Crystal; Space group; Theory; Remark; Result
PbBi2O6; P-31m; r2SCAN; -; heat of formation -0.99 eV/atom
WS2 (dopant: Ta, doping density: 10^18/cm³, growth: 600 °C at anion share 0.1); -; VASP (PBEsol with hybrid band edges); -; "log₁₀ of the free-hole density nh in cm⁻³ 16.84; chemical potential excess over saturation -0.771 eV"
⅓ Cl + ⅓ F + ⅓ H on the Si face of 3C-SiC(111) at −2% strain; -; PBEsol; counted from the hydrogen-terminated face; additional surface stress -0.581 N/m
tin-doped Al38Ga8In2N48 subjected to −2% strain; -; HSE (32% exact exchange); -; mixing energy with respect to the strain-free binaries 72 meV per cation